Computed values

2H-WS2, Al-on-W substitution / r2SCAN+rVV10 with HSE06 band edges (remark: a charge may not be stable; this method missed its lab check) / lowest stable charge -3 e
AlSb [F-43m], Cl on Sb's site / DD-RSH-CAM (remark: a charge may not be stable) / lowest stable charge -2 e
h-BN [P63/mmc], interstitial As / r2SCAN+rVV10 with HSE06 band edges (remark: a lower state may be missing; a further charge may be stable) / lowest stable charge -2 e
cubic Dy2O3, Ga-on-Dy substitution, on the 8a site with 6 O neighbours at a mean 2.28 Å / HSE06 (remark: a further charge may be stable) / lowest stable charge -2 e
2H-MoTe2, Si-on-Te substitution / DD-RSH-CAM (remark: a lower state may be missing) / lowest stable charge -1 e
ZnInGaO4 [R3m], Cr-on-Zn substitution / DD-RSH-CAM (remark: a further charge may be stable; this method missed its lab check) / lowest stable charge 0.00 e
rhombohedral LaAlO3 [R-3c], Pt interstitial defect / DD-RSH-CAM (remark: a lower state may be missing; a further charge may be stable; this method missed its lab check) / lowest stable charge 0.00 e
HfZrO4 [P21], Cu on Zr's site, an ordered alloy / HSE06 (remark: a further charge may be stable; this method missed its lab check) / lowest stable charge -3 e
cubic Sc2O3 [Ia-3], interstitial P / r2SCAN with HSE06 band edges (remark: a lower state may be missing; the guest may have taken a host atom's site) / lowest stable charge -3 e
GaSb, N-on-Sb substitution / DD-RSH-CAM (remark: a charge may not be stable) / lowest stable charge -2 e
4H-SiC, Zr-on-C substitution, on the 2a site with 4 Si neighbours at a mean 1.89 Å / HSE06 / lowest stable charge -1 e
CuAu-ordered GaAlAs2, Ta-on-Al substitution, an ordered alloy / HSE06 / lowest stable charge 0.00 e
Ge4Se3S [P-1], As interstitial defect, an ordered alloy / HSE06 (remark: a lower state may be missing; a further charge may be stable; this method missed its lab check) / lowest stable charge -1 e
ZnTe, C-on-Zn substitution / r2SCAN+rVV10 with HSE06 band edges (remark: a further charge may be stable) / lowest stable charge -3 e
1T-HfS2 [P-3m1], Ge-on-S substitution / DD-RSH-CAM (remark: a charge may not be stable; a further charge may be stable) / lowest stable charge -2 e
ferroelectric LiNbO3 [R3c], Ta-on-Nb substitution / HSE06 (remark: a further charge may be stable) / lowest stable charge 0.00 e
rutile MgF2, Fe-on-Mg substitution / DD-RSH-CAM (remark: a further charge may be stable; this method missed its lab check) / lowest stable charge -1 e
B-Ta2O5 [C2/c], Cu-on-Ta substitution / r2SCAN with HSE06 band edges (remark: a further charge may be stable; this method missed its lab check) / lowest stable charge -4 e
Si, substitutional Hf / r2SCAN with HSE06 band edges / lowest stable charge 0.00 e
2H-MoS2, Co-on-Mo substitution / r2SCAN+rVV10 with HSE06 band edges (remark: this method missed its lab check) / lowest stable charge -2 e
cubic Y2O3, W-on-Y substitution, on the 8a site with 6 O neighbours at a mean 2.28 Å / r2SCAN with HSE06 band edges (remark: the carriers may be the host's own; a charge may not be stable) / lowest stable charge -1 e
In3AlAs4 [P-43m], Cr-on-Al substitution, an ordered alloy / DD-RSH-CAM (remark: this method missed its lab check) / lowest stable charge -1 e
α-Si3N4, Au-on-Si substitution, on the 6c site with 4 N neighbours at a mean 1.74 Å / DD-RSH-CAM (remark: a further charge may be stable) / lowest stable charge -3 e
GaP, Si interstitial defect / DD-RSH-CAM (remark: a lower state may be missing; the guest may have taken a host atom's site; a further charge may be stable; this method missed its lab check) / lowest stable charge -2 e
ZrSiO4 [I41/amd], Ar interstitial defect / r2SCAN with HSE06 band edges (remark: the carriers may be the host's own; a lower state may be missing; a further charge may be stable) / lowest stable charge 0.00 e
c-In2O3, Mn-on-In substitution, on the 24d site with 6 O neighbours at a mean 2.19 Å / HSE06 (remark: a lower state may be missing; a further charge may be stable; this method missed its lab check) / lowest stable charge 0.00 e
polar orthorhombic ZrO2, Hf-on-Zr substitution / HSE06 / lowest stable charge 0.00 e
GeSi3 [P-4m2], Mg-on-Ge substitution, an ordered alloy / HSE06 (remark: a charge may not be stable; this method missed its lab check) / lowest stable charge -2 e
α-Al2O3 [R-3c], Ag interstitial defect / HSE06 (remark: a lower state may be missing; this method missed its lab check) / lowest stable charge -1 e
ferroelectric orthorhombic HfO2, Cr interstitial defect / r2SCAN with HSE06 band edges (remark: a lower state may be missing; a further charge may be stable) / lowest stable charge 0.00 e
YAl3N4 [Cm], Ni-on-Y substitution, an ordered alloy / r2SCAN with HSE06 band edges (remark: this method missed its lab check) / lowest stable charge -1 e
2H-WSe2 [P63/mmc], Ge-on-W substitution / DD-RSH-CAM / lowest stable charge -2 e